Simulation summary

ωB97M-V//ωB97X-D3(BJ) predicts that gaseous TaCl(NH2) (name: amidochlorotantalum) (remark: a ground state's spin is unsure) has a Ta 6s AO contribution to the excess-electron MO (optimized anion) of 63 %, a Ta 5d AO contribution to the excess-electron MO (optimized anion) of 29 %, a portion of the geometry-optimised anion's extra-electron orbital falling outside the shells occupied in the free atoms of 6 % and a r.m.s. radius of the attached electron's orbital in the geometry-optimised anion of 2.3 Å.